## bare tetragonal SrTiO3(001), SrO-ended, ordered monolayer of the phosphonic acid C8H19O3P (R-PO(OH)2 → RPO3H* + H*, R = octyl, H* on a surface anion), 2.2 molecules per nm², 2 per cell
r²SCAN+rVV10 on rev-vdW-DF2 geometries results
remark: this kind of calculation missed its lab check; such changes were mostly too negative; protons moved, so the layer isn't quite the equation's product; includes a rearrangement of the surface
work function shift ΔΦ on coating (vacuum-level step, excluding band bending): 2.22 eV